DFT results

Ge$_4$Si$_9$C (space group Cm, no. 8), neutral missing Ge atom (next to 1 Ge and 3 Si), 28-atom cell, from the pure elements by DFT-PBEsol (remark: doubtful: a label or description may not fit the structure that was computed) => defect formation energy 2.30 eV
SrZn2Al6 (space group P4/mmm), La substituting for Sr, 1 in 4 by DFT-PBEsol => substitution energy -0.59 eV
In$_2$Ga$_5$P$_3$Sb$_4$ (space group Cm, no. 8), P-site Te (next to 4 In), 1 in 9 by DFT (r2SCAN) => calculated gap between filled and empty levels 0.000 eV
Y$_2$RhAl$_8$ (space group P4/mmm, no. 123) by DFT (r2SCAN) => density of states within about 0.4 eV of the Fermi level 0.288 states/eV per atom
Sr$_2$Zn$_3$InAl$_4$ (space group P$\bar{4}$m2, no. 115), neutral missing Al atom (site 3 of 3), 30-atom cell by r²SCAN+D3(BJ) => density of states within about 0.4 eV of the Fermi level 0.347 states/eV per atom
Cu2CdSiSe4 (space group Pmn21), B substituting for Si, 1 in 4 by hybrid DFT (HSE06) => calculated widest gap near the Fermi level 1.622 eV, calculated gap between filled and empty levels 0.000 eV
Ca$_2$ZnO$_3$ (space group Cmc2$_1$, no. 36) by DFT (r2SCAN) => energy of formation -2.59 eV/atom
K$_2$MnCl$_4$Br$_2$(101) slab (space group I4/mmm, no. 139), 11.3 Å film by DFT (r2SCAN) => surface energy 0.09 J/m2